formula  symmetry  case  theory  remark  result
Nb2WRuO8  Cmmm, No. 65  -  GGA-PBEsol  without LO-TO splitting  highest optical phonon frequency at Γ 748 cm^-1
Mg3Cu8In  P3m1  Sn substituting for Mg (next to 12 Cu, 1 In and 3 Mg), 1 in 9  HSE06 hybrid DFT  doubtful: it includes the strain energy of another functional's geometry  substitutional energy 0.16 eV
K2NaAg3C6N6  P-31m  Si substituting for C, 1 in 12  HSE06 hybrid DFT  -  lattice parameter along the a axis 7.170 Å; lattice constant c 8.731 Å; mean dopant–nearest-neighbour distance 1.561 Å; atomic volume change ΔΩ/Ω0 0.906 %
MgY2Cu2  P4/mbm  neutral Mg vacancy, 30-atom cell, from the pure elements  DFT-LDA  doubtful: it includes the strain energy of another functional's geometry  ΔEf 1.81 eV
Ta5W(100) surface  Cmmm, No. 65  13.8 Å thick film  vdW-DF  -  mean density of states in a window of roughly ±0.2 eV centred on EF 1.226 states/eV per atom
SrMgPt2Zn  I-4m2  La substituting for Sr, 1 in 5  WC  -  mean density of states in a window of roughly ±0.4 eV centred on EF 0.379 states/eV per atom
RbLuO2  P63/mmc  neutral O vacancy, 32-atom cell, from the pure elements  HSE06 hybrid DFT  doubtful: it includes the strain energy of another functional's geometry  ΔEf 6.76 eV
SnSSe(110) surface  F-43m, No. 216  9.4 Å thick film  r²SCAN+D3(BJ)  -  ionization energy 5.74 eV
La3GeSe2  Immm, No. 71  neutral La self-interstitial, supercell size: 30 atoms  HSE06 hybrid DFT  -  mean density of states in a window of roughly ±0.4 eV centred on EF 0.371 states/eV per atom
ScZn3GaO6  R3m  neutral Zn vacancy (site 3 of 3), 33-atom cell, from the pure elements  SevenNet-0 (machine-learned potential)  -  ΔEf 5.26 eV
Zr4N3  I4/mmm  (100) surface, 9.1 Å film  r²SCAN+D3(BJ)  -  surface energy σ 1.94 J/m²
Ti6Al2C  Fm-3m, No. 225  -  SevenNet-0 (machine-learned potential)  without LO-TO splitting  highest optical phonon frequency at Γ 491 cm^-1
Zr2Ti2C3N(11-20) surface  R-3m, No. 166  4.7 Å thick film  r2SCAN meta-GGA  -  calculated band gap Eg 0.00 eV
PbCd2Te3  Pmn21, No. 31  In on the Pb site, 1 of 4 replaced  AK13  -  calculated width of the largest electronic gap close to EF 1.184 eV; calculated occupied-unoccupied gap 0.000 eV
Rh3In  I4/mmm, No. 139  Ni on the Rh site (site 2 of 2), doped with 16.7% nickel  WC  doubtful: the smearing may have much effect on the result  total spin magnetic moment of the cell 0.000 μ_B; largest on-site spin moment 0.000 μ_B
ordered Hf0.5Zr0.5Ga  Cc, No. 9  Si on the Ga site (next to 2 Ga, 3 Hf and 4 Zr), 1 of 16 replaced  PET-OMat-S (machine-learned potential)  -  substitutional energy -0.75 eV
ZnHfN2(110) surface  I-42d, No. 122  8.3 Å thick film  HSE06 hybrid DFT  -  calculated band gap Eg 2.14 eV
Ba2Si  Pnma  (001) surface, 10.0 Å film  PET-OMat-S (machine-learned potential)  -  surface energy σ 0.31 J/m²
Y3Au2Ga  P4/mmm, No. 123  neutral Ga antisite on the Au site, supercell size: 24 atoms  HSE06 hybrid DFT  -  mean density of states in a window of roughly ±0.4 eV centred on EF 0.456 states/eV per atom
YInBi2(110) surface  P4/mmm, No. 123  11.8 Å thick film  r2SCAN meta-GGA  -  surface energy σ 0.45 J/m²
CrB-type titanium monoboride(100) surface  -  6.5 Å thick film  rMS-RPBEl  -  mean density of states in a window of roughly ±0.2 eV centred on EF 0.625 states/eV per atom
Rh4Pt  I4/m  (100) surface, 9.0 Å film  GGA-PBEsol  -  surface energy σ 2.81 J/m²
Pb4SnSe4Te  R-3m, No. 166  -  PET-MAD-S 1.6 (machine-learned potential)  without LO-TO splitting  highest optical phonon frequency at Γ 158 cm^-1
KTlSe2(100) surface  I4/mcm, No. 140  12.0 Å thick film  TASK  -  ionization energy 5.90 eV